First-principles data

non-crystalline Al₂O₃ layer over a non-crystalline In₃GaZn₂O₈ underlayer, O atom (bonded to 1 H at 0.98 Å, 1 Zn at 1.97 Å and 1 In at 2.14 Å; bonded to the added H; 1.7 Å into the amorphous In3GaZn2O8 from the interface) at an O vacancy with added 2 H (charge +2; 2.0 Å into the amorphous In3GaZn2O8 from the interface) in a stack
functional: HSE06 ΔSCF
remark: atoms' shifts narrowly missed their lab check; one small model of the interface; includes a wider rearrangement of the stack; the passivant doesn't stay bonded at the defect
core-level O 1s binding-energy shift (relative to the same atom without the defect): 1.90 eV

reaction 2 NiCp2(g) + SiHCl3(g) + 3 H2(g) → Ni2Si(s) + 4 CpH(g) + 3 HCl(g)
functional: RPBE//rev-vdW-DF2
remark: this method missed its lab check, putting depositions too far uphill
electronic reaction energy: -1.32 eV
reaction free energy with each gas at 1 bar (200 °C): -1.96 eV
reaction free energy with each gas at 1 bar (300 °C): -2.15 eV
reaction free energy with each gas at 1 bar (400 °C): -2.33 eV

the gas-phase dissociation CHFBr2 → CHFBr + Br
functional: ωB97M-V//ωB97X-D3(BJ)
remark: not checked against measurements
bond dissociation energy at 0 K: 2.72 eV

bixbyite indium sesquioxide (space group No. 206), interstitial As, charge state +3
functional: r2SCAN
remark: rough, as an atom is too loosely held to be harmonic
stretching force constant between As and O (the 3 nearest O): 14.1 eV/Å²
stretching force constant between As and O (the 4th to 6th nearest O): 0.1 eV/Å²

amorphous SiO2 with 4.1 OH per nm², reaction C11H19O2* + H2 → Hthd + H* at a full inhibitor layer of 2,2,6,6-tetramethyl-3,5-heptanedione (enol) (bound by Hthd + OH* → C11H19O2* + H2O; 1.4 per nm²), 1.45 nm² cell, gas at 10 Pa
functional: transition-state theory on rev-vdW-DF2//r2SCAN+rVV10
remark: r2SCAN+rVV10 missed its lab check on layers' densities and losses; one patch of a glass that a learned potential made; the reference surface relaxed to a lower form; the slab has a lower form
Arrhenius activation energy of the reaction from the adsorbed state (250 °C): 1.87 eV
log10 of the rate constant of the reaction from the adsorbed state in s⁻¹ (250 °C): -7.1
log10 of the reverse rate constant in s⁻¹ (250 °C): 0.4
Arrhenius activation energy of desorption of the gaseous product (250 °C): 0.69 eV
log10 of the rate constant of desorption of the gaseous product in s⁻¹ (250 °C): 11.3
log10 of the reaction probability per collision (250 °C): -21.0

amorphous In-Ga-Zn oxide (In:Ga:Zn = 1:2:1), O atom (bonded to 2 Ga and 1 Zn; 2.91 Å from the defect) at an O vacancy holding one H (charge -1; as H on metal; the missing O was bonded to 1 Ga and 3 Zn; nearest metals Zn at 1.7 Å, Zn at 1.8 Å, Zn at 2.3 Å, Ga at 2.8 Å and In at 3.5 Å)
functional: LAK on r2SCAN geometries
remark: such values missed their lab check; a learned potential made the glass; metals trap two of the electrons, and in HSE06 such forms are almost never as stable as charge +1
quadrupole coupling C_Q of ¹⁷O: 4.76 MHz

gaseous NSi2H6, name: disilylaminyl radical
functional: ωB97X-D3(BJ)
Hirshfeld charge on each SiH3 group: 0.15 e
Hirshfeld charge on the N atom: -0.31 e
Hirshfeld spin population on each SiH3 group: 0.12
Hirshfeld spin population on the N atom: 0.75

gaseous dmae, name: 2-dimethylaminoethoxyl radical
functional: PBE0-D3(BJ)//ωB97X-D3(BJ)
remark: this method's mean absolute error is over its lab check's limit
adiabatic electron affinity: 1.56 eV

Zn substituting for Ru at the Σ5 (310)[001] symmetric tilt grain boundary in CsCl-type RuAl, substituting for Ru 1.2 Å from the boundary plane, one solute atom per 0.84 nm²
functional: r2SCAN
remark: not checked against measurements
segregation energy from a substitutional site in bulk RuAl (negative if bound): 0.48 eV

clean TiN(100), reaction butanal → C4H7O* + H* (by C-H scission, on the surface's metal atoms), surface cell area 1.16 nm²
functional: rev-vdW-DF2//r2SCAN+rVV10
remark: not checked against measurements
reaction energy (from the separated reactants to the adsorbed products): -1.03 eV

gas-phase dissociation SiHEt⁺ → SiH⁺ + C2H5
functional: ωB97M-V//ωB97X-D3(BJ)
remark: not checked against measurements
dissociation energy at 0 K: 2.67 eV

otherwise H-covered Si(110), band of the bend of SiH bonded to three Si (4 modes per cell) at the reacting site before the step SiH2Cl2(g) → SiHCl2* + H* (at two bonded surface atoms (bare Si and bare Si)), 1.3 nm² cell
functional: rev-vdW-DF2
remark: not checked against measurements
infrared intensity (per cell, field normal to the surface): 2.5 km/mol

a-InGaZnO (In:Ga:Zn = 5:1:3), O atom (bonded to 2 In and 2 Zn; 3.56 Å from the defect) at an O vacancy holding two H (charge +2; as one H on metal and a hydroxyl; the missing O was bonded to 2 In and 1 Zn; nearest metals In at 2.0 Å, In at 2.1 Å, Zn at 2.3 Å, In at 3.2 Å and Zn at 3.3 Å)
functional: r2SCAN
remark: such values missed their lab check; a learned potential made the glass
quadrupole coupling C_Q of ¹⁷O: -2.40 MHz
field-gradient asymmetry η: 0.65

polar orthorhombic (Pca21) ZrO2 with Ti on 6.25% of the cation sites, (001) film at +3% biaxial strain, one quasi-random Zr30Ti2O64 cell
functional: r2SCAN+rVV10
remark: not checked against measurements
lattice constant a: 5.422 Å
lattice constant b: 5.192 Å
lattice constant c: 4.998 Å

TaAs (tantalum monoarsenide) (space group No. 109), freestanding NW (wire axis ∥ [100], D = 0.62 nm), wire stoichiometry Ta₃As₃, 6 atoms in the 1D unit cell, temperature 300 K, axial current flow
functional: RPBE on rescaled r2SCAN geometries
remark: not checked against measurements
ballistic conductance (Fermi level shifted by -0.2 eV): 4.99 G₀
ballistic conductance (Fermi level shifted by -0.1 eV): 4.99 G₀
ballistic conductance (Fermi level shifted by +0.1 eV): 4.97 G₀
ballistic conductance (Fermi level shifted by +0.2 eV): 4.42 G₀

tetragonal (P42/nmc) ZrO2 with Be on 3.12% of the cation sites and compensating vacancies on 1.56% of the O sites, clamped to the polar phase's (111) plane at -2% biaxial strain, in its own lowest orientation, one quasi-random Zr31BeO63 cell
functional: r2SCAN+rVV10
remark: not checked against measurements
mean optical permittivity: 5.00

β-Si₃N₄(0001) passivated by 6.0 NH₂ and 6.0 NH per nm², etch step (*N)2(*NH)Si(NH2) + HBr(g) → (*N)2(*NH)SiBr + NH3(g) (HBr replacing NH2), 1.50 nm² supercell
functional: ωB97M-V//r2SCAN+rVV10
remark: r2SCAN+rVV10 missed its lab check on barriers; a higher saddle may lie on the way; the saddle covers only a later part of the step
activation barrier (from the start of the path): 1.87 eV
transition-state energy (relative to the separated reactants): 0.79 eV

the gas-phase dissociative ionization e⁻ + FeBr(CO)4 → FeBr(CO)3⁺ + CO + 2 e⁻
functional: r2SCAN-D4//ωB97X-D3(BJ)
remark: not checked against measurements
thermochemical threshold energy at 0 K: 9.90 eV

monoclinic zirconium oxide (space group No. 14), C at the O position, charge +1, spin 1/2, on the O site with 3 Zr at a mean 2.09 Å, about C1 symmetry, nucleus: Zr with 7 O at 2.04 to 2.31 Å, 3.22 Å from the atom with the most spin
functional: HSE06
remark: this charge is never the stable one
quadrupole coupling eQVzz/h of ⁹¹Zr: -40.0 MHz
field-gradient asymmetry η: 0.63
net spin on the atom (in its Voronoi cell): 0.011 electrons
net s spin on the atom (in its PAW sphere): 0.002 electrons
net p spin on the atom (in its PAW sphere): 0.001 electrons
net d spin on the atom (in its PAW sphere): 0.007 electrons

the reaction cyclo[C(CH3)CH2CH2CHCH]* → MeCpH* + H* on Sc/Si-terminated ScSi(010) (axes c < a < b), MeCpH: 1-methylcyclopentadiene
functional: harmonic transition-state theory on optB88-vdW//rev-vdW-DF2
remark: the same calculation in rev-vdW-DF2 missed its lab check on barriers; the program warned about an electronic state; the barrier may be too low, as DFT didn't follow the whole path
log10 of the forward rate constant in s⁻¹ (200 °C): 5.4
log10 of the forward rate constant in s⁻¹ (300 °C): 6.6
log10 of the forward rate constant in s⁻¹ (400 °C): 7.5

AlH(N(CH₃)₃) adsorbed on the Mo (110) facet
functional: optB88-vdW//rev-vdW-DF2
remark: the same calculation in rev-vdW-DF2 missed its lab check
formation energy (against Al(s), CH4(g), NH3(g) and H2(g)): 0.04 eV

gaseous Ir(SiH3)(CO)2, name: dicarbonyl(silyl)iridium
functional: r2SCAN-D4//ωB97X-D3(BJ)
remark: not checked against measurements
vertical ionization energy: 8.59 eV
adiabatic ionization energy: 8.18 eV
vertical electron affinity: 1.71 eV
adiabatic electron affinity: 2.04 eV
anion vertical detachment energy: 2.18 eV

aqueous cleavage of the Ge-Ge bond of Ge(GeH3)(OH)2-GeH3 (a cluster model of germanium) by acid hydrolysis with H3O⁺, direct mechanism with no adduct intermediate, 3 additional explicit waters, etchant concentration 1 mol/L
functional: ωB97M-V/C-PCM//B3LYP-D4
remark: this method missed its lab check; probably too high, as the hydronium must stay beside the bond; ωB97M-V's barriers for Ge and SiGe are far above those from measured etch rates
Gibbs energy barrier at 25 °C (largest rise from the reactants or any minimum reached first): 186.9 kJ/mol
log10 of the Eyring rate per bond in s⁻¹ (25 °C, 1 mol/L of etchant): -20.0

shorted FeCAP made of (001)-oriented Pca21 Hf₀.₅Zr₀.₅O₂ and Mo(110) electrodes, 8 cation planes thick, ordered alloy, bcc Mo strained to fit the film, abrupt single-domain model, polarization counted from cubic fluorite, with 1/2 O added and 1/2 H added for each outermost cation at its top interface, polarized toward the top interface
functional: PBEsol on r2SCAN+rVV10 geometries
remark: not checked against measurements
out-of-plane electric field in the film (negative if it opposes the polarization): -0.6 MV/cm